Simulation summary

Calculations on TiCrSi (titanium chromium silicide) [P-62m] with DFT (r2SCAN) yield a magnetisation μ0M of 0.36 T and a spin polarization ratio at the Fermi level of -60 %.

Calculations on KPa2S3 (potassium protactinium sulfide) [P6_3/mmc] with DFT (r2SCAN) yield a magnetisation μ0M of 0.076 T and a spin polarization ratio at the Fermi level of -1 %.